Computed values

r²SCAN run on In4Se3S, chlorine atom occupying a selenium lattice site (site 3 of 3) in a sheet, 1 in 12 finished: a-axis lattice constant = 4.002 angstrom, unit cell dimension b = 6.967 angstrom, distance between the outermost atomic planes = 5.396 angstrom, doped-site bond distance d_avg, averaged over the 3 nearest neighbours = 2.722 angstrom, per-atom area change ΔA/A_0 = 0.782 %
r²SCAN run on Fe5Si (P4/mmm, No. 123) finished: a-axis lattice constant = 2.952 angstrom, lattice parameter c = 7.936 angstrom, density = 7.377 g/cm³, average nearest-neighbor distance ⟨d_NN⟩ = 2.460 angstrom, shortest interatomic contact = 2.429 angstrom
r²SCAN run on Hf3Ta4C7 (P1, No. 1) finished: a-axis lattice constant = 3.203 angstrom, unit cell dimension b = 3.204 angstrom, lattice parameter c = 18.43 angstrom
r²SCAN run on SnGe3Si (Cm, No. 8), gallium atom occupying a germanium lattice site (site 4 of 6), 1 in 18 finished: a-axis lattice constant = 13.61 angstrom, unit cell dimension b = 4.088 angstrom, lattice parameter c = 10.05 angstrom, doped-site bond distance d_avg, averaged over the 4 nearest neighbours = 2.458 angstrom, volume change per atom = -0.048 %
r²SCAN run on Ag2ZnSnS4 (I-42m, No. 121), niobium atom occupying a tin lattice site, 1 in 4 finished: a-axis lattice constant = 5.501 angstrom, lattice parameter c = 12.05 angstrom, doped-site bond distance d_avg, averaged over the 4 nearest neighbours = 2.347 angstrom, volume change per atom = -0.545 %
r²SCAN run on Y5Co2Pt (Fmmm, No. 69) finished: a-axis lattice constant = 10.09 angstrom, unit cell dimension b = 10.09 angstrom, lattice parameter c = 14.42 angstrom
r²SCAN run on PtAgO2 (C2/m, No. 12), iridium atom occupying a platinum lattice site, 1 in 6 finished: a-axis lattice constant = 10.61 angstrom, unit cell dimension b = 3.086 angstrom, lattice parameter c = 6.458 angstrom, doped-site bond distance d_avg, averaged over the 5 nearest neighbours = 2.046 angstrom, volume change per atom = -0.025 %
r²SCAN run on Pt2CuAl (P4/mmm, No. 123), nickel atom occupying an aluminum lattice site, 1 in 8 finished: a-axis lattice constant = 3.962 angstrom, lattice parameter c = 3.487 angstrom, doped-site bond distance d_avg, averaged over the 12 nearest neighbours = 2.683 angstrom, volume change per atom = -0.519 %
r²SCAN run on ScGa3Al3N7 (R3m), Zn substituting for Ga (site 2 of 3), 16.7% Zn finished: a-axis lattice constant = 2.965 angstrom, lattice parameter c = 50.93 angstrom, doped-site bond distance d_avg, averaged over the 6 nearest neighbours = 2.180 angstrom, volume change per atom = 0.553 %
r²SCAN run on Cr3Si-type V3As finished: a-axis lattice constant = 4.710 angstrom, density = 7.240 g/cm³, average nearest-neighbor distance ⟨d_NN⟩ = 2.424 angstrom, average distance from As to its 12 nearest neighbors = 2.633 angstrom; vs measured: a = 4.75 Å (A15)
r²SCAN run on Ba2Au2Al6Si3 (I4mm), Cd substituting for Al (next to 1 Al and 4 Au), 1 in 12 finished: a-axis lattice constant = 4.455 angstrom, lattice parameter c = 27.49 angstrom, doped-site bond distance d_avg, averaged over the 5 nearest neighbours = 2.802 angstrom, volume change per atom = 1.027 %
r²SCAN run on AgCd2AlTe4 (I-42m), Co substituting for Al, 1 in 4 finished: a-axis lattice constant = 6.425 angstrom, lattice parameter c = 12.65 angstrom, doped-site bond distance d_avg, averaged over the 4 nearest neighbours = 2.572 angstrom, volume change per atom = -0.927 %